According to DFT (r2SCAN), triclinic sodium americium fluoride (Na₂AmF₆) (space group P1̄) has an electron DOS mass m_de of 20 m_e, a conduction band effective density of states N_c at 300 K of 2.2e+21 cm⁻³, an energy of the next same-spin conduction band above the lowest conduction band of 0.00 eV, an opposite-spin CB edge relative to the overall CB minimum of 1.86 eV, a hole DOS effective mass of 15 m_e and a 300 K effective density of valence-band states N_V of 1.4e+21 cm⁻³.